DFT results

| Crystal | Space group | Functional | Result |
|---|---|---|---|
| CuIn$_{3}$P$_{2}$S$_{2}$ | P$\bar{4}$m2, no. 115 | r2SCAN | bulk modulus B$_{0}$ 70 GPa |
| YSc$_{2}$Rh | Pnma, no. 62 | Meep, on r²SCAN | polarization extinction ratio (PER) of the wire grid at 365 nm 28.0 dB; wire-grid polarizer transmittance at 365 nm 66 % |